## interstitial oxygen close to the interface of o-Hf<sub>0.5</sub>Zr<sub>0.5</sub>O<sub>2</sub>(100) with amorphous SiO<sub>2</sub>, 1.0 Å into the amorphous SiO2 from interface 2, bonded to 1 O at charge +2, bonded to 1 Hf + 1 Si at charge -2
r2SCAN results
remark: one site in one model; shallow levels aren't counted; includes a wider rearrangement of the stack; the defect moves or rebonds away from this site; its depth differs with its charge
most stable charge state for E<sub>F</sub> at the valence band maximum of orthorhombic Hf<sub>0.5</sub>Zr<sub>0.5</sub>O<sub>2</sub>: 2 e
stable charge q for E<sub>F</sub> at the CBM of orthorhombic Hf<sub>0.5</sub>Zr<sub>0.5</sub>O<sub>2</sub>: -2 e